First-principles data

With r²SCAN-D4//PBE0-D3(BJ), we obtain for the gas-phase reaction ZnMe(O2CH) → ZnHMe + CO2 (remark: not checked against measurements) an enthalpy of reaction at 298 K of 69.1 kJ mol⁻¹. Calculations on the gas-phase reaction AlCl2(StBu) → AlCl2(SH) + Me2C=CH2 with CCSD(T)//PBE0-D3(BJ) (remark: not checked against measurements) yield an enthalpy of reaction at 298 K of 69.6 kJ mol⁻¹. With ωB97M(2)//PBE0-D3(BJ), we obtain for the gas-phase reaction Sn(NEt2)4 + NH3 → Sn(NH2)(NEt2)3 + HNEt2 (remark: not checked against measurements) an enthalpy of reaction at 298 K of -3.3 kJ mol⁻¹. Calculations on the bimolecular gas-phase exchange WF6 + BH3 → WHF5 + BH2F with ωB97M-V//ωB97X-D3(BJ) (remark: not checked against measurements) yield a ΔH_rxn at 298 K of 20.1 kJ mol⁻¹, a Gibbs free energy change for the reaction at 100 °C and 1 bar of 1.3 kJ mol⁻¹, a Gibbs free energy change for the reaction at 200 °C and 1 bar of -3.0 kJ mol⁻¹, a Gibbs free energy change for the reaction at 300 °C and 1 bar of -7.2 kJ mol⁻¹ and a Gibbs free energy change for the reaction at 400 °C and 1 bar of -11.2 kJ mol⁻¹. With ωB97M-V//ωB97X-D3(BJ), we obtain for the gas-phase reaction Si(CH3)3(N(CH3)2) + cyclo[NHSiH2NHSiH2] → Si(CH3)3(NHSiH2NHSiH2N(CH3)2) (second reactant: a molecular model of a silazane ring of two Si; surface modeled: silicon nitride) (remark: not checked against measurements; a structure keeps a stray imaginary mode) a ΔH_rxn at 298 K of -115.9 kJ mol⁻¹, a Gibbs free energy change for the reaction at 100 °C and 1 bar of -52.3 kJ mol⁻¹, a Gibbs free energy change for the reaction at 200 °C and 1 bar of -34.3 kJ mol⁻¹, a Gibbs free energy change for the reaction at 300 °C and 1 bar of -16.3 kJ mol⁻¹ and a Gibbs free energy change for the reaction at 400 °C and 1 bar of 1.7 kJ mol⁻¹. Calculations on the gas-phase reaction NiHBr → Ni + HBr with CCSD(T)//PBE0-D3(BJ) (remark: not checked against measurements; a ground state's spin is unsure) yield an enthalpy of reaction at 298 K of 183.9 kJ mol⁻¹. Calculations on the gas-phase reaction Al(CH2CHCH2)(N(CH3)2)2 → Al(CH2CHCH)(N(CH3)2) + HN(CH3)2 with ωB97M(2)//PBE0-D3(BJ) (remark: not checked against measurements) yield an enthalpy of reaction at 298 K of 162.5 kJ mol⁻¹. Calculations on the gas-phase ligand exchange Zn(CH3)2 + AlH3 → ZnH(CH3) + AlH2(CH3) with ωB97M-V//ωB97X-D3(BJ) (remark: not checked against measurements) yield a ΔH_rxn at 298 K of -18.4 kJ mol⁻¹, a Gibbs free energy change for the reaction at 100 °C and 1 bar of -23.5 kJ mol⁻¹, a Gibbs free energy change for the reaction at 200 °C and 1 bar of -25.1 kJ mol⁻¹, a Gibbs free energy change for the reaction at 300 °C and 1 bar of -26.7 kJ mol⁻¹ and a Gibbs free energy change for the reaction at 400 °C and 1 bar of -28.3 kJ mol⁻¹. With r²SCAN-D4//PBE0-D3(BJ), we obtain for the gas-phase reaction AsH2(tBu) → AsH + isobutane (remark: not checked against measurements) an enthalpy of reaction at 298 K of 125.3 kJ mol⁻¹. With PBE0-D3(BJ), we obtain for the gas-phase reaction SiF2(CH3)2 → SiF2CH3 + CH3 an enthalpy of reaction at 298 K of 396.1 kJ mol⁻¹ and a reaction entropy at 298 K and 1 bar of 169 J/(mol K). With PBE0-D3(BJ), we obtain for the gas-phase reaction AsH2(OMe) → AsH3 + HCHO (remark: not checked against measurements) an enthalpy of reaction at 298 K of 70.7 kJ mol⁻¹ and a reaction entropy at 298 K and 1 bar of 145 J/(mol K). Calculations on the gas-phase reaction ZrCl3(NHEt) → ZrCl3(NH2) + C2H4 with ωB97M(2)//PBE0-D3(BJ) (remark: not checked against measurements) yield an enthalpy of reaction at 298 K of 79.0 kJ mol⁻¹. Calculations on the gas-phase reaction Co(tmeda)Cl2 → Co(tmeda)Cl + Cl (tmeda: tetramethylethylenediamine) with RPBE//PBE0-D3(BJ) (remark: not checked against measurements) yield an enthalpy of reaction at 298 K of 354.0 kJ mol⁻¹. With ωB97M-V//PBE0-D3(BJ), we obtain for the gas-phase reaction Co(acac)3 + HF → CoF(acac)2 + Hacac (acac: acetylacetonato) (remark: not checked against measurements; the functionals disagree widely; a ground state's spin is unsure) an enthalpy of reaction at 298 K of 102.4 kJ mol⁻¹, a Gibbs free energy change of the reaction at 298 K and 1 bar of 67 kJ mol⁻¹, a Gibbs free energy change of the reaction at 500 K and 1 bar of 43 kJ mol⁻¹ and a Gibbs free energy change of the reaction at 700 K and 1 bar of 18 kJ mol⁻¹. Calculations on the gas-phase reaction Ir(EtCp)(cod) + NH3 → Ir(NH2)(cod) + EtCpH (cod: 1,5-cyclooctadiene) with ωB97M-V//PBE0-D3(BJ) (remark: not checked against measurements; a species has a lower, rearranged form) yield an enthalpy of reaction at 298 K of 238.5 kJ mol⁻¹, a Gibbs free energy change of the reaction at 298 K and 1 bar of 221 kJ mol⁻¹, a Gibbs free energy change of the reaction at 500 K and 1 bar of 209 kJ mol⁻¹ and a Gibbs free energy change of the reaction at 700 K and 1 bar of 196 kJ mol⁻¹. Calculations on the gas-phase reaction TeH(tBu) → TeH2 + Me2C=CH2 with PBE0-D3(BJ) (remark: not checked against measurements) yield an enthalpy of reaction at 298 K of 86.8 kJ mol⁻¹ and a reaction entropy at 298 K and 1 bar of 157 J/(mol K).